HSE run on CsK4H5 in C2/m, (100) surface, 11.7 Å film finished: slab thickness d between the centres of the outermost atoms = 10.50 Å, shortest interatomic distance = 2.567 Å
GGA-PBEsol run on HoH3O3(0001) in No. 176, t_film = 3.5 Å finished: slab thickness d between the centres of the outermost atoms = 3.999 Å, shortest interatomic distance = 0.967 Å